Computed values

formula; system; method; remark; result
gaseous PCl2(OtBu); name: (tert-butoxy)dichlorophosphine; binary-encounter-Bethe (BEB) theory on G0W0 levels//ωB97X-D3(BJ); not checked against measurements; "total electron impact ionisation cross-section at 10 eV 0.0169 Å²; total electron impact ionisation cross-section at 12 eV 0.503 Å²; total electron impact ionisation cross-section at 15 eV 2.75 Å²; total electron impact ionisation cross-section at 20 eV 7.99 Å²; total electron impact ionisation cross-section at 30 eV 15.5 Å²; total electron impact ionisation cross-section at 50 eV 21.7 Å²"
gaseous VO(NH2)2; name: diamidooxovanadium; binary-encounter-Bethe (BEB) theory on G0W0 levels//ωB97X-D3(BJ); not checked against measurements; "total electron impact ionisation cross-section at 10 eV 0.0615 Å²; total electron impact ionisation cross-section at 12 eV 0.531 Å²; total electron impact ionisation cross-section at 15 eV 1.80 Å²; total electron impact ionisation cross-section at 20 eV 4.11 Å²; total electron impact ionisation cross-section at 30 eV 7.32 Å²; total electron impact ionisation cross-section at 50 eV 10.2 Å²"
gaseous BH(tBu)2; name: bis(tert-butyl)borane; binary-encounter-Bethe (BEB) theory on G0W0 levels//ωB97X-D3(BJ); not checked against measurements; "total electron impact ionisation cross-section at 10 eV 0.00971 Å²; total electron impact ionisation cross-section at 12 eV 0.502 Å²; total electron impact ionisation cross-section at 15 eV 3.03 Å²; total electron impact ionisation cross-section at 20 eV 9.19 Å²; total electron impact ionisation cross-section at 30 eV 18.1 Å²; total electron impact ionisation cross-section at 50 eV 25.0 Å²"
gaseous MoMe6; name: hexamethylmolybdenum; binary-encounter-Bethe (BEB) theory on G0W0 levels//ωB97X-D3(BJ); not checked against measurements; "total electron impact ionisation cross-section at 10 eV 0.373 Å²; total electron impact ionisation cross-section at 12 eV 1.72 Å²; total electron impact ionisation cross-section at 15 eV 5.03 Å²; total electron impact ionisation cross-section at 20 eV 11.6 Å²; total electron impact ionisation cross-section at 30 eV 20.2 Å²; total electron impact ionisation cross-section at 50 eV 26.5 Å²"
gaseous HiPr-fmd; name: N,N'-diisopropylformamidine; binary-encounter-Bethe (BEB) theory on G0W0 levels//ωB97X-D3(BJ); not checked against measurements; "total electron impact ionisation cross-section at 10 eV 0.327 Å²; total electron impact ionisation cross-section at 12 eV 0.951 Å²; total electron impact ionisation cross-section at 15 eV 3.30 Å²; total electron impact ionisation cross-section at 20 eV 8.75 Å²; total electron impact ionisation cross-section at 30 eV 16.8 Å²; total electron impact ionisation cross-section at 50 eV 23.5 Å²"
gaseous Co(NH2)2; name: diamidocobalt; binary-encounter-Bethe (BEB) theory on G0W0 levels//ωB97X-D3(BJ); not checked against measurements; "total electron impact ionisation cross-section at 10 eV 0.270 Å²; total electron impact ionisation cross-section at 12 eV 0.889 Å²; total electron impact ionisation cross-section at 15 eV 2.06 Å²; total electron impact ionisation cross-section at 20 eV 4.10 Å²; total electron impact ionisation cross-section at 30 eV 6.85 Å²; total electron impact ionisation cross-section at 50 eV 9.28 Å²"
gaseous YCl2(NHtBu); name: (tert-butylamido)dichloroyttrium; binary-encounter-Bethe (BEB) theory on Hartree-Fock orbitals with an ωB97M-V threshold; not checked against measurements; "total electron impact ionisation cross-section at 10 eV 0.189 Å²; total electron impact ionisation cross-section at 12 eV 0.527 Å²; total electron impact ionisation cross-section at 15 eV 2.97 Å²; total electron impact ionisation cross-section at 20 eV 8.23 Å²; total electron impact ionisation cross-section at 30 eV 15.4 Å²; total electron impact ionisation cross-section at 50 eV 21.5 Å²"
gaseous RhCl2(NH2); name: amidodichlororhodium; binary-encounter-Bethe (BEB) theory on Hartree-Fock orbitals with an ωB97M-V threshold; "not checked against measurements; a ground state's spin is unsure"; total electron impact ionisation cross-section at 10 eV 0.0709 Å²